| Compound | Space group | Theory | Result |
|---|---|---|---|
| Sc6AlN7 | I4/mmm | PET-OMAD-S (machine-learned potential) | arithmetic mean of the Voigt and Reuss shear moduli 164.4 GPa; Hill Young's modulus EH 385.0 GPa; elastic constant C11 416.9 GPa; elastic constant C12 67.56 GPa; elastic constant C13 95.73 GPa; elastic constant C33 402.4 GPa |
| InGa5P3As3 | P3m1 | PET-OMat-S (machine-learned potential) | arithmetic mean of the Voigt and Reuss shear moduli 37.76 GPa; Hill Young's modulus EH 94.49 GPa; elastic constant C11 115.0 GPa; elastic constant C12 41.32 GPa; elastic constant C13 29.37 GPa; elastic constant C33 139.9 GPa |
| MgAuGaSe3 | Cm, #8 | PET-MAD-S 1.6 (machine-learned potential) | arithmetic mean of the Voigt and Reuss shear moduli 15.00 GPa; Hill Young's modulus EH 40.81 GPa; polycrystalline Poisson's ratio ν (Hill average) 0.360; speed of sound (longitudinal, polycrystalline) 3.440 km/s; polycrystalline shear wave velocity 1.609 km/s; Debye temperature from elastic constants 183.9 K |
| Cu2ZnIn2Se5 | Cm, #8 | MACE-MPA-0+D3(BJ) (machine-learned potential) | arithmetic mean of the Voigt and Reuss shear moduli 19.54 GPa; Hill Young's modulus EH 53.01 GPa; polycrystalline Poisson's ratio ν (Hill average) 0.356; speed of sound (longitudinal, polycrystalline) 3.940 km/s; polycrystalline shear wave velocity 1.861 km/s; Debye temperature from elastic constants 216.0 K |
| Mg2CuAu4 | I4/mmm, #139 | DFT-PBEsol | arithmetic mean of the Voigt and Reuss shear moduli 35.55 GPa; Hill Young's modulus EH 96.50 GPa; elastic constant C11 176.2 GPa; elastic constant C12 91.31 GPa; elastic constant C13 91.75 GPa; elastic constant C33 126.5 GPa |
| LiScBr4 | P2/m, #10 | PET-OMAD-S+D3(BJ) (machine-learned potential) | arithmetic mean of the Voigt and Reuss shear moduli 11.24 GPa; Hill Young's modulus EH 28.53 GPa; polycrystalline Poisson's ratio ν (Hill average) 0.269 |
| ordered Au2Te0.5Se2.5 | I4/m, #87 | SevenNet-l3i5 (machine-learned potential) | arithmetic mean of the Voigt and Reuss shear moduli 14.37 GPa; Hill Young's modulus EH 39.44 GPa; elastic constant C11 58.61 GPa; elastic constant C12 29.81 GPa; elastic constant C13 49.44 GPa; elastic constant C33 152.9 GPa |
| CoNi2CuAl4 | Pmmm, #47 | SevenNet-l3i5 (machine-learned potential) | arithmetic mean of the Voigt and Reuss shear moduli 44.52 GPa; Hill Young's modulus EH 122.1 GPa; polycrystalline Poisson's ratio ν (Hill average) 0.371; speed of sound (longitudinal, polycrystalline) 6.069 km/s; polycrystalline shear wave velocity 2.746 km/s; Debye temperature from elastic constants 400.1 K |